At the LAK on r2SCAN geometries level, a Zn atom (bonded to 4 O; 3.73 Å from the defect) at an O vacancy holding one H (charge -1; as H on metal; the missing O was bonded to 1 In, 1 Ga and 2 Zn; nearest metals Ga at 1.9 Å, Zn at 2.1 Å, In at 2.4 Å, Zn at 2.6 Å and In at 3.3 Å) in amorphous In-Ga-Zn oxide (In:Ga:Zn = 1:1:4) (remark: such values missed their lab check; a learned potential made the glass; it may ionize in a larger cell; metals trap two of the electrons, and in HSE06 such forms are almost never as stable as charge +1) shows a ⁶⁷Zn C_Q of 24.8 MHz.